First-principles data

HSE06 (partly with r2SCAN force constants) + T-matrix predicts that the B interstitial in cubic indium oxide (charge +3) (remark: not checked against measurements; the defect's scattering is probably a little low; a charged defect's resonance can depend on the cell's size) has a lowest frequency of resonant phonon scattering, identified from phase shifts, sharp or broad of 2.8 THz.